We ran LC-ωPBE-D3(BJ)/SMD//B3LYP-D4 on aqueous Ge-Sn oxidation by CH3CO3H (GeSn cluster model: Ge(OH)3-SnH3) (multistep oxidation in 1 M etchant with 3 extra explicit solvent waters) (remark: this method missed its lab check; a structure keeps a stray imaginary mode) and found that its Gibbs energy of activation Δ‡G for TS1 measured from the isolated reactants (formation of the Ge-O bond, 25 °C) is 79.5 kJ/mol.

When the wet-etch step in which H3PO4 in water breaks the Si-O bond of the SiO2 cluster model Si(OSiH3)3-OSiH3 (3 additional explicit water molecules, 1 M etchant, associative mechanism) is calculated with ωB97M-V/C-PCM//B3LYP-D4 (remark: this method missed its lab check), the Gibbs energy of activation Δ‡G for TS1 measured from the isolated reactants (formation of the Si-O bond, 25 °C) is 62.2 kJ/mol and the ΔG of the first intermediate (adduct) vs. separated reactants at 25 °C is 52.0 kJ/mol.

When the aqueous cleavage of the Si-O bond of Si(OH)3-OSi(CH3)3 (a cluster model of a silylated oxide or low-k film) by acid hydrolysis with H3O⁺ (3 further explicit waters, etchant at 1 mol/L, associative path) is calculated with ωB97M-V/C-PCM//B3LYP-D4 (remark: this method missed its lab check; in ωB97M-V/SMD it lies below a neighboring minimum, so is no barrier from that side; probably too high, as the hydronium must stay beside the bond), the G_rel of the 1st TS (Si–O formation with 2-fold H transfer, 25 °C, separated reactants as reference) is 79.4 kJ/mol.

We ran PBE0-D3(BJ)/SMD//B3LYP-D4 on the wet-etch step in which HCl in water breaks the Ga-O bond of the Ga2O3 cluster model Ga(OH)2(H2O)-OGa(OH)2(H2O) (1 M pre-complexed etchant, +3 explicit H2O, new metal-ligand bond forms first) (remark: this method missed its lab check; includes the metal's uptake of water; the metal may hold too few waters; forms with a further bridge, which can be much lower, were left out) and found that its Gibbs free energy difference ΔG at 25 °C of transition state 1 (Ga-Cl formation accompanied by H transfer) with respect to the sum of the isolated reactants is -21.0 kJ/mol and its relative free energy of the product complex (PC) at 25 °C, with the sum of the isolated reactants set to zero is -45.9 kJ/mol.

We ran PBE0-D3(BJ)/SMD//B3LYP-D4 on the wet-etch step in which NH3 in water breaks the Ta-O bond of the Ta2O5 cluster model TaO(OH)2-OTaO(OH)2 (3 extra explicit H2O, [etchant] = 1 M, incoming ligand coordinates to the metal first) (remark: this method missed its lab check; includes the metal's uptake of water; the metal may hold too few waters; forms with a further bridge, which can be much lower, were left out) and found that its Gibbs free energy difference ΔG at 25 °C of transition state 1 (Ta-N formation accompanied by H transfer) with respect to the sum of the isolated reactants is -16.1 kJ/mol, its intermediate free energy referenced to the free reactants (bond not yet broken, entering group other than water bonded to the metal, 25 °C) is -53.1 kJ/mol and its G(TS2) − G(separated reactants) for the Ta–O bond-breaking step at 25 °C is -18.2 kJ/mol.

When the SiF3-CF3 cluster (modelling a low-k film, as deposited or after a plasma) undergoing Si-C bond cleavage by HF2⁻ in water (3 additional explicit water molecules, 1 M etchant, associative mechanism) is calculated with ωB97M-V/C-PCM//B3LYP-D4 (remark: this method missed its lab check; no saddle was found, so a constrained structure stands in for it), the Gibbs energy of activation Δ‡G for TS1 measured from the isolated reactants (formation of the Si-F bond, 25 °C) is 33.5 kJ/mol.

When the aqueous oxidation of the Si-H bond of Si(OSiH3)3-H (a cluster model of silicon's native oxide) by H2SO5 (3 further explicit waters, etchant at 1 mol/L, its parts already together, multistep oxidation) is calculated with PBE0-D3(BJ)/SMD//B3LYP-D4 (remark: this method missed its lab check; a structure keeps a stray imaginary mode), the G_rel of the 1st TS (Si–O formation with 2-fold H transfer, 25 °C, separated reactants as reference) is 90.4 kJ/mol.

We ran r²SCAN-D4/SMD//B3LYP-D4 on Si–N bond cleavage by aqueous OH⁻ in the silicon nitride cluster model SiF3-NHSiH3 (4 additional explicit water molecules, 1 M etchant, associative mechanism) (remark: this method missed its lab check; the vibrations don't confirm a saddle) and found that its Gibbs free energy difference ΔG at 25 °C of transition state 1 (Si-O formation accompanied by H transfer) with respect to the sum of the isolated reactants is 20.5 kJ/mol.

We ran LC-ωPBE-D3(BJ)/SMD//B3LYP-D4 on the cleavage of the Ge–Ge bond in the Ge cluster model Ge(GeH3)2F-GeH3 by aqueous OH⁻ (3 additional explicit water molecules, 1 M etchant, associative mechanism) (remark: this method missed its lab check; no saddle was found, so a constrained structure stands in for it) and found that its Gibbs energy of activation Δ‡G for TS1 measured from the isolated reactants (formation of the Ge-O bond, 25 °C) is 29.6 kJ/mol and its Gibbs free energy ΔG at 25 °C of the second transition state, in which the Ge–Ge bond breaks, referenced to infinitely separated reactants is 93.1 kJ/mol.

We ran ωB97M-V/SMD//B3LYP-D4 on the B-O bond-breaking reaction in wet etching of borosilicate glass (modeled as a B(OH)2-OSi(OH)3 cluster) by aqueous HF (without additional explicit water molecules, etchant 1 mol L⁻¹, associative route) (remark: this method missed its lab check; in ωB97M-V/SMD it lies below a neighboring minimum, so is no barrier from that side) and found that its Gibbs free energy difference ΔG at 25 °C of transition state 1 (B-F formation accompanied by H transfer) with respect to the sum of the isolated reactants is 67.5 kJ/mol.

We ran r²SCAN-D4/SMD//B3LYP-D4 on the aqueous Si(SiH3)F2-H + NH2O⁻ reaction (Si-H cleavage, Si cluster model) (3 additional explicit water molecules, 1 M etchant, associative mechanism) (remark: this method missed its lab check; in ωB97M-V/SMD it lies below a neighboring minimum, so is no barrier from that side) and found that its Gibbs free energy difference ΔG at 25 °C of transition state 1 (Si-O formation accompanied by H transfer) with respect to the sum of the isolated reactants is 16.4 kJ/mol.

We ran LC-ωPBE-D3(BJ)/SMD//B3LYP-D4 on the B-O bond-breaking reaction in wet etching of borosilicate glass (modeled as a BF2-OSi(OH)3 cluster) by aqueous H2PO4⁻ (3 additional explicit water molecules, 1 M etchant, associative mechanism) (remark: this method missed its lab check; no saddle was found, so a constrained structure stands in for it) and found that its Gibbs energy of activation Δ‡G for TS1 measured from the isolated reactants (formation of the B-O bond, 25 °C) is 9.9 kJ/mol and its ΔG(separated reactants → TS2) for B–O bond cleavage with 2 transfers of H at 25 °C is 13.3 kJ/mol.

We ran ωB97M-V/SMD//B3LYP-D4 on the reaction of Si(SiH3)2F-SiH3 with H2O2/NH3 in water (Si-Si bond oxidation, silicon cluster model) (+3 explicit H2O, [preassociated etchant] = 1 M, stepwise oxidation) (remark: this method missed its lab check; in ωB97M-V/SMD it lies below a neighboring minimum, so is no barrier from that side) and found that its Gibbs free energy difference ΔG at 25 °C of transition state 1 (Si-O formation accompanied by H transfer) with respect to the sum of the isolated reactants is 22.2 kJ/mol.

We ran r²SCAN-D4/SMD//B3LYP-D4 on Si–O bond cleavage in Si(OSiH3)(OH)F-OSiH3 (SiO2 cluster model) by HF2⁻ and NH4⁺ in aqueous solution (associative mechanism, 3 additional explicit waters, preformed etchant complex at 1 mol/L) (remark: this method missed its lab check; in ωB97M-V/SMD it lies below a neighboring minimum, so is no barrier from that side) and found that its Gibbs energy of activation Δ‡G for TS1 measured from the isolated reactants (formation of the Si-F bond, 25 °C) is 23.2 kJ/mol.

When the aqueous cleavage of the Si-O bond of Si(OH)F2-OSiH3 (a cluster model of SiO2) by F⁻ (4 further explicit waters, etchant at 1 mol/L, associative path) is calculated with r²SCAN-D4/SMD//B3LYP-D4 (remark: this method missed its lab check; in ωB97M-V/SMD it lies below a neighboring minimum, so is no barrier from that side; the vibrations don't confirm a saddle), the Gibbs energy of activation Δ‡G for TS1 measured from the isolated reactants (formation of the Si-F bond, 25 °C) is 5.6 kJ/mol.

We ran r²SCAN-D4/SMD//B3LYP-D4 on the aqueous cleavage of the Si-H bond of SiF3-H by water (helped by NH3) (3 further explicit waters, etchant at 1 mol/L, associative path) (remark: this method missed its lab check; no saddle was found, so a constrained structure stands in for it; in ωB97M-V/SMD it lies below a neighboring minimum, so is no barrier from that side) and found that its G_rel of the 1st TS (Si–O formation with 2-fold H transfer, 25 °C, separated reactants as reference) is 29.3 kJ/mol.

When the aqueous cleavage of the Si-O bond of Si(OSiH3)F2-OSiH3 (a cluster model of SiO2) by HF2⁻ (4 further explicit waters, etchant at 1 mol/L, associative path) is calculated with LC-ωPBE-D3(BJ)/SMD//B3LYP-D4 (remark: this method missed its lab check; in ωB97M-V/SMD it lies below a neighboring minimum, so is no barrier from that side), the Gibbs energy of activation Δ‡G for TS1 measured from the isolated reactants (formation of the Si-F bond, 25 °C) is 30.5 kJ/mol and the Gibbs free energy of TS3 (H transfer) relative to the separated reactants at 25 °C is -3.4 kJ/mol.

When Si–N bond rupture upon H3PO4 attack on the silicon nitride model compound Si(OH)3-NH2 in aqueous media (6 additional explicit water molecules, 1 M etchant, associative mechanism) is calculated with ωB97M-V/C-PCM//B3LYP-D4 (remark: this method missed its lab check; the vibrations don't confirm a saddle), the Gibbs energy of activation Δ‡G for TS1 measured from the isolated reactants (formation of the Si-O bond, 25 °C) is 5.2 kJ/mol.

We ran ωB97M-V/C-PCM//B3LYP-D4 on H3O⁺-mediated Si–N hydrolysis in the SiN_x cluster model Si(OH)3-NHSiH3 in aqueous acid (without additional explicit water molecules, etchant 1 mol L⁻¹, associative route) (remark: this method missed its lab check; no saddle was found, so a constrained structure stands in for it; with so few waters the separated reactants lie too high, so the etchant seems too reactive) and found that its Gibbs energy of activation Δ‡G for TS1 measured from the isolated reactants (formation of the Si-O bond, 25 °C) is -49.0 kJ/mol.

We ran LC-ωPBE-D3(BJ)/SMD//B3LYP-D4 on the aqueous cleavage of the Si-Ge bond of Si(GeH3)(SiH3)(OH)-GeH3 (a cluster model of SiGe) by F⁻ (3 further explicit waters, etchant at 1 mol/L, associative path) (remark: this method missed its lab check; the vibrations don't confirm a saddle) and found that its Gibbs energy of activation Δ‡G for TS1 measured from the isolated reactants (formation of the Si-F bond, 25 °C) is 51.8 kJ/mol.

When the wet-etch step in which HBr in water breaks the In-Sb bond of the InSb cluster model In(OH)2(H2O)-SbH2 (1 M pre-complexed etchant, +3 explicit H2O, new metal-ligand bond forms first) is calculated with r²SCAN-D4/SMD//B3LYP-D4 (remark: this method missed its lab check; the vibrations don't confirm a saddle; includes the metal's uptake of water; the metal may hold too few waters), the Gibbs energy of activation Δ‡G for TS1 measured from the isolated reactants (formation of the In-Br bond, 25 °C) is -40.2 kJ/mol.